Simulation summary

According to PBEsol, Ba2WO5 (Pnma) (uniaxially strained by +2.4% along [100]) has a lowest zone-centre optic mode frequency (negative when imaginary) of 32.85 cm⁻¹, a direction-averaged optical dielectric constant of 4.595 and a polarization-averaged long-wavelength refractive index of 2.144.
According to HISS, TaNiSi (F-43m) has a bulk elastic modulus of 217 GPa.
According to r2SCAN, Al6N5P (P31m) (-1.2% biaxial strain in the (0001) plane) has a lowest zone-centre optic mode frequency (negative when imaginary) of 208.7 cm⁻¹, an orientation-averaged phonon thermal conductivity at 300 K of 90.45 W/(m·K), a lattice contribution to the thermal conductivity normal to the c axis at 300 K of 88.54 W/(m·K), a κph ∥ c at 300 K of 94.28 W/(m·K) and an isotopically pure lattice thermal conductivity κ_pure at 300 K, averaged over x, y and z of 90.49 W/(m·K).
At the r2SCAN level, NiRhAl2 (R3m) shows a mass per unit volume of 6.607 g cm⁻³, an average nearest-neighbor distance of 2.452 angstrom, a cell length a of 2.775 angstrom, a unit-cell edge length c of 24.37 angstrom and a Rh-site bond length averaged over the 12 nearest neighbours of 2.671 angstrom.
According to WC, ZnIn2SSe3 (P1) has a directionally averaged hole effective mass (harmonic mean) of 0.285 m_e.
At the PET-OMAD-S (machine-learned potential) level, CsLiTe (P-6m2) shows a single-crystal elastic constant C44 of 8.84 GPa, a Hill-averaged Poisson ratio of 0.255, a longitudinal acoustic velocity (polycrystalline average) of 2.758 km/s, an isotropic aggregate VS of 1.582 km/s and a ΘD (elastic) of 158.3 K.
According to SevenNet-0 (machine-learned potential), MnGaSi (I4/mmm) (-2% biaxial strain in the (001) plane) (remark: doubtful: it relaxed to a cell whose proportions differ from the given one's by over 8%) has a strain energy of 5.886 meV/atom and a mean in-plane stress σ∥ (positive = tensile) of -3.686 GPa.
At the HSE06 level, BaMn2SbAs (I4mm) (remark: not the ground state; doubtful: it relaxed to a cell whose proportions differ from the given one's by over 8%) shows a net magnetic moment μ of 1.98 μB per atom.
According to LDA (VWN), TaNbCo3Cu (R3m) (+3% biaxial strain parallel to (0001)) has a DOS near EF (about ±0.2 eV) of 1.164 states/eV per atom.
According to r2SCAN+rVV10, GaAlSb2 (I-42d) has an electron effective mass of 0.16 m_e.
According to HSE06, LiNi2Au9 (P-3m1) (on the lattice of LiPd2Au9) (remark: doubtful: the average over energy may be far from the value at the Fermi level itself, and can even change the other way) has a DOS near EF (about ±0.4 eV) of 0.345 states/eV per atom.
According to HSE06, Ti3VC2Si2 (P3m1) (remark: without LO-TO splitting) has a highest-frequency Γ mode without LO–TO splitting of 672 cm⁻¹.